At the r²SCAN+rVV10//rev-vdW-DF2 level, the reaction HCOOH* → HCOO* + H* on Ru(0001) precovered with 3.1 Me-amd per nm² (1.59 nm² cell, Me-amd: N,N'-dimethylacetamidinate) (remark: the same calculation in rev-vdW-DF2 missed its lab check on clean surfaces' barriers; any barrier to entering the layer is left out; the top lies below the separated reactants or products) shows a transition-state energy relative to the gas-phase reactant of -0.69 eV.

At the r²SCAN+rVV10//rev-vdW-DF2 level, the reaction IrCp(CO)2* → Ir(CO)2* + (Cp)* on Ir(111) precovered with 5.6 CO per nm² (1.61 nm² surface supercell) (remark: the same calculation in rev-vdW-DF2 missed its lab check on clean surfaces' barriers) shows a transition-state energy relative to the gas-phase reactant of -2.56 eV and an ETS(covered) − ETS(clean), both relative to the gas phase of 1.11 eV.